First-principles data

Re$_2$TaTi (#225), point defect $\mathrm{Nb_{Ti}}$, 1 in every 8 substituted | DFT (PBE) | density of states within about 0.4 eV of the Fermi level: 0.507 states/eV per atom
AgCd$_5$In$_2$ (#139) | r2SCAN meta-GGA | volume: 21.9 Å³/atom
TiTaAl6 (P4/mmm), Sn substituting for Al (next to 8 Al, 2 Ta and 2 Ti), 1 in 24 | optB88-vdW (remark: doubtful: it includes the strain energy of another functional's geometry) | substitution energy: 1.17 eV
Cs4SnS4 (P-43m) | PET-OMAD-S (machine-learned potential) | volume: 36.8 Å³/atom
2H-MoTe2 (P63/mmc), sheet, 3 layers | DFT-LDA | ionization energy: 5.03 eV; vs experiment: MoTe2 (P63/mmc): ionisation energy 4.9 eV ((0001) face, photoemission)
Hf3Ti2N5 (C2/m), C substituting for N (site 1 of 3), 1 in 15 | DFT (PBE) | lattice constant a: 10.43 Å | lattice constant b: 3.153 Å | lattice constant c: 7.715 Å | mean distance from the doped site to its 6 nearest neighbours: 2.183 Å | change in volume per atom: 0.471 %
Al$_4$AsP$_3$ (#215) | DFT (PBEsol) | hole mass (harmonic mean over directions): 0.324 m_e | shear modulus (Hill average): 44.17 GPa | Young's modulus (Hill average): 112.6 GPa | highest zone-centre vibration of the computed cell: 423.1 cm⁻¹ | energy of mixing from AlP and AlAs in the F-43m structure: 5.261 meV/atom | Poisson's ratio (Hill average): 0.274
zinc-blende AlN(1 1 0) surface, 18.6-Å-thick slab | DFT (PBEsol) | surface energy: 2.44 J/m2
3R-CuLaO$_2$, point defect $\mathrm{Zn_{Cu}}$, with 12.5% zinc | PBEsol0 | computed widest gap near the Fermi level: 2.893 eV | computed gap between filled and empty levels: 0.889 eV | net spin moment of the cell: 1 μB | largest spin moment on one atom: 0.111 μB
Heusler Ni2MnSn (Fm-3m), (110) surface, 8.4 Å film | r2SCAN+rVV10 | net moment: 1.15 μB/atom
hcp Fe(0001) surface (#194), 9.6-Å-thick slab | DFT-LDA (remark: doubtful) | density of states within about 0.2 eV of the Fermi level: 1.621 states/eV per atom
PtRu$_2$ (#155), point defect $\mathrm{V_{Pt}}^{×}$, 24-site supercell | DFT (PBEsol) | density of states within about 0.4 eV of the Fermi level: 1.077 states/eV per atom
Ge$_3$Si$_4$Sn (#6), point defect $\mathrm{V_{Si}}^{×}$ (site 3 of 4), +0.75% biaxial strain in the (100) plane of the ordered structure, 32-atom supercell | DFT (PBEsol) (remark: doubtful) | net spin moment of the cell: 0.342 μB | largest spin moment on one atom: 0.055 μB
Mg$_2$O$_3$Zn(1 0 0) surface (#11), 15.3-Å-thick slab | PBE+U (remark: doubtful: it includes the strain energy of another functional's geometry) | surface energy: 2.57 J/m2
PtTe (#166) | DFT (PBEsol) | energy of formation: -0.35 eV/atom
wurtzite SeZn(11-20) surface (#186), 4.0-Å-thick slab | HSE06@PBE | ionization energy: 6.71 eV; vs experiment: SeZn (F-43m): ionisation energy 6.7 eV (sum of band gap and electron affinity)
CdSeTeZn(11-20) surface (#160), 6.6-Å-thick slab | DFT (PBE) | mean distance to the nearest neighbour: 2.539 Å | distance between the film's outermost nuclei: 4.723 Å | shortest distance between two atoms: 2.409 Å
AsGaInN, thin film exposing the (11-20) face, about 7 Å thick, orientation given in the ordered crystal's axes, with antimony in place of the outermost arsenic | DFT-LDA | ionization energy: 4.61 eV
BaSrHf6O12 (R3m) | DFT (PBE) | density: 9.194 g/cm³ | mean distance to the nearest neighbour: 2.162 Å | lattice constant a: 12.15 Å | lattice constant c: 6.309 Å | mean distance from Ba to its 6 nearest neighbours: 2.695 Å | mean distance from Sr to its 6 nearest neighbours: 2.611 Å
Ta2NbC3 (P-3m1), W substituting for Nb, 1 in 4 | PW91 | density of states within about 0.4 eV of the Fermi level: 0.326 states/eV per atom
PdNb2S6 (C2/m), sheet, 1 layer | rev-vdW-DF2 | work function: 5.78 eV
F$_6$KTiTl (#156) | r2SCAN meta-GGA | energy of mixing from K2TiF6 and Tl2TiF6 in the P-3m1 structure: 5.738 meV/atom
AgAl$_5$Cu$_4$ (#8) | SevenNet-0 (machine-learned potential) | shear modulus (Hill average): 22.20 GPa | Young's modulus (Hill average): 62.16 GPa
NbTi$_3$(1 0 0) surface (#139), 5.9-Å-thick slab | DFT (PBEsol) | work function: 4.14 eV
FeTi2S2Se2 (C2/m), (010) surface, 8.4 Å film | PET-OMat-S (machine-learned potential) | surface energy: 0.55 J/m2
ScZnAlO4 (Imma) | DFT (PBEsol) | volume: 10.7 Å³/atom
MoSeTe (#187), point defect $\mathrm{Se_{Te}}^{×}$, 24 atoms per supercell, pure elements as reference | r2SCAN+rVV10 (remark: doubtful: it includes the strain energy of another functional's geometry) | defect formation energy: -0.78 eV
AuSn$_2$(1 0 0) surface (#61), 6.9-Å-thick slab | r2SCAN meta-GGA | computed band gap: 0.00 eV; vs experiment: bulk AuSn2 (Pbca): band gap 0 eV (a metal, no gap)
As$_3$Ga$_2$In$_4$P$_3$ (#8) | DFT-LDA | volume: 24.7 Å³/atom
alpha-Cl$_3$Ti (#148), two-dimensional (2D) nanosheet, N = 2 layers | r2SCAN+rVV10 | electron affinity: 5.06 eV
Sn2SiGeSe2S6, sheet | PBEsol+D3(BJ) | ionization energy: 6.07 eV
CdMg$_2$O$_4$Zn (#8) | WC (remark: doubtful) | hole mass (harmonic mean over directions): 0.713 m_e